Si(110), with one H on each top Si atom, etch step H2O2(g) → H2O (near the surface, with no covalent bond to it) + O (on the site's own Si and its neighbour Si), with the surface's Si-Si (the named bond) parted (the first reaction of H2O2 near the Si-Si chain bond of (*Si)(*SiH)SiF2; once the site has reacted with 1 HF), 1.25 nm² cell
functional: transition-state theory on RPBE//r2SCAN+rVV10
remark: r2SCAN+rVV10 missed its lab check on barriers; another bond may react more easily
log10 reaction rate (s⁻¹ per free site, from gas, 1 Torr, 25 °C): -6.3
log10 reaction rate (s⁻¹ per free site, from gas, 1 Torr, 250 °C): -2.9
log10 reaction rate (s⁻¹ per free site, from gas, 1 Torr, 600 °C): -0.9

(0001) face of alpha-quartz SiO2 bearing 9.7 geminal silanols per square nanometer, etch step (*O)SiF3 + H2(g) → *OH + SiHF3(g) (H2 breaking the last Si-O back bond; once the site has reacted with 1 HF), computational cell spanning 1.44 nm² in the surface plane
functional: transition-state theory on RPBE//r2SCAN+rVV10
remark: r2SCAN+rVV10 missed its lab check on barriers
log10 reaction rate (s⁻¹ per free site, from gas, 1 Torr, 25 °C): -37.6
log10 reaction rate (s⁻¹ per free site, from gas, 1 Torr, 250 °C): -20.2
log10 reaction rate (s⁻¹ per free site, from gas, 1 Torr, 600 °C): -11.0